orthorhombic AlGaN2(100)/cubic CoSi2(110), which rearranged | r2SCAN+rVV10 (remark: an idealized interface; this method failed its lab check) | reciprocal of the frozen-ion interface capacitance per unit area: 0.3 m²/F | added EOT (electronic response only): 0.1 angstrom